crystal; symmetry; system; functional; result
rhombohedral FeBeSiO4; #148; -; r2SCAN+U; "largest atom-resolved magnetic moment 3.33 μ_B; saturation magnetic polarisation J_s 0.00 T; E(lowest non-FM order) − E(FM) -13 meV per magnetic atom"
orthorhombic Co2Ti2ScSb3; #31; -; r2SCAN+rVV10; magnetic moment per atom 0.00 Bohr magnetons per atom
tetragonal ZnSb2; #92; temperature: 600, bands: hse06, carriers: electrons, doping: 19; strained cells' stresses (r2SCAN+rVV10); AMSET input longitudinal modulus 80 GPa
double perovskite TaAlSr2O6; #225; temperature: 300, grain: 20; HSE06; "κ_ph at 300 K along the most thermally conductive direction, from the BTE at the HSE06 level 8.41 W/m-K; isotropic average of κ_l at 300 K in the absence of isotopic disorder (HSE06 Boltzmann transport calculation) 8.43 W/m-K; proportion of heat-carrying phonon scattering due to 4-phonon interactions at 300 K (Peierls-Boltzmann equation, HSE06 hybrid functional) 17.5 %; MFP below which phonons contribute 50% of κ_lat at 300 K (HSE06, BTE) 6.4 nm; lattice contribution to the a-axis thermal conductivity at 300 K (HSE06 + BTE) 8.41 W/m-K; κ_lat along the b axis at 300 K from the phonon Boltzmann equation in HSE06 8.41 W/m-K"
rhombohedral VCr3O6; #148; -; r2SCAN+U+rVV10; formation energy from the elements -2.42 eV/atom
orthorhombic Ni2CaO4; #62; -; r2SCAN+U; bulk modulus 175 GPa
monoclinic CuBiO2; #11; -; r2SCAN with the gap of HSE06, with independent particles; "optical constant k of the film at 248 nm 1.14; film n at 248 nm 2.59"
MoO3; R3c; temperature: 300; Boltzmann equation in r2SCAN+U; "isotropically averaged lattice contribution to the thermal conductivity at 300 K (DFT+U, r2SCAN functional) 5.64 W/m-K; lattice thermal conductivity along the least conductive direction at 300 K (BTE, r2SCAN+U) 5.64 W/m-K; ratio of κ_ph along the most conductive direction to that along the least conductive (300 K, Boltzmann equation, r²SCAN+U) 1.00; mean fractional linewidth ⟨Γ/ω⟩ at T = 300 K from the r2SCAN+U phonon Boltzmann equation 2.12 %; relative contribution of phonon coherences to the lattice thermal conductivity at 300 K (BTE, r2SCAN+U) 5.08 %"
tetragonal Bi5NiSrLi3; #129; -; r2SCAN; "principal plasma energy ratio ħω_p,mid/ħω_p,max 1; solar absorptance of a flat surface 23 %; light transmittance τ_v of a layer of thickness 10 nm under daylight illumination 48 %; −Re(ε)/Im(ε) at a wavelength of 633 nm 2.16; reflectance R at λ = 633 nm 72 %; reflectance difference between polarizations at 633 nm 46 points"
B8 BeTe; -; -; r2SCAN+rVV10; magnetic moment per atom 0.00 Bohr magnetons per atom
monoclinic Ru2ZrY4N (31-1) surface; #15; -; r2SCAN; work function 3.04 eV
orthorhombic IrOs2Re4; #63; -; r2SCAN; magnetic moment per atom 0.00 Bohr magnetons per atom
tetragonal HfBa2RbO4F (101) surface; #140; -; r2SCAN; E_vac − E_VBM 5.14 eV
monoclinic AsPo2; #14; -; r2SCAN+rVV10; "ρ 8.27 g/cm3; formation energy with respect to competing phases 111 meV per atom; cohesive energy E_c 2.55 eV/atom"
ZrWO4; I41/amd; -; Boltzmann equation in r2SCAN+U; "relative contribution of phonon coherences to the lattice thermal conductivity at 300 K (BTE, r2SCAN+U) 7.70 %; mean fractional linewidth ⟨Γ/ω⟩ at T = 300 K from the r2SCAN+U phonon Boltzmann equation 2.43 %"
tetragonal AlScTeO6; #102; gap: HSE06, wavelength: 589, thickness: 500; an independent-particle absorption spectrum with spin-orbit coupling (r2SCAN, with HSE06's shift); "calculated energy of the absorption threshold above the fundamental gap, including spin–orbit interaction 0.68 eV; real part of the complex refractive index at 589 nm including spin-orbit effects 1.94; optical birefringence at λ = 589 nm with spin-orbit interaction 0.098"